Calculated properties

DFT-HSE06 run on RbAuC2 (P4/mmm) finished: calculated smallest direct gap = 3.225 eV
DFT-HSE06 run on MgCdZnO3 (P3m1), at 10 GPa finished: calculated smallest direct gap = 1.928 eV
B3LYP run on hexagonal diamond silicon, +3% biaxial strain in the (10-10) plane, other dimensions held finished: calculated smallest direct gap = 2.142 eV [measured: unstrained Si (crystalline silicon, Fd-3m): smallest direct gap 3.35 eV (E0' transition)]
DFT-HSE06 run on BeAg2PbSe4 (I-4), on the lattice of BeAg2GeSe4 finished: calculated smallest direct gap = 0.909 eV
DFT-r2SCAN run on In4Al4PAs7 (R3m) finished: calculated smallest direct gap = 1.021 eV
DD-RSH-CAM run on CsRbScInO4 (P2/m) finished: calculated smallest direct gap = 5.759 eV
DFT-r2SCAN run on ordered AgBr0.2I0.8 (I4/mmm) finished: calculated smallest direct gap = 2.611 eV
B3PW91 run on Ra2AuInO4 (P4/mmm), +1.5% biaxial strain in the (110) plane, other dimensions held finished: calculated smallest direct gap = 2.909 eV
DFT-HSE06 run on Al2B6N5P3 (P3m1) finished: calculated smallest direct gap = 1.902 eV
HSE06+D3(BJ) run on Sn2TiS3Se3 (P3m1), at 2 GPa finished: calculated smallest direct gap = 0.962 eV
DFT-r2SCAN run on SnZrSi2O7 (C2) finished: calculated smallest direct gap = 3.486 eV
GW (G₀W₀@PBEsol) run on CsRbLi2Hg2Te4 (Cmm2) finished: calculated smallest direct gap = 2.724 eV
rVV10 run on MgY2Se4 (R-3m) finished: calculated smallest direct gap = 1.804 eV
RS-DDH run on HgV2O6 (C2/m) finished: calculated smallest direct gap = 4.354 eV
HSEsol run on SrSeS (Cmcm) finished: calculated smallest direct gap = 1.848 eV
DFT-HSE06 run on CsYHgF6 (P312), -1% uniaxial strain along [0001] finished: calculated smallest direct gap = 5.423 eV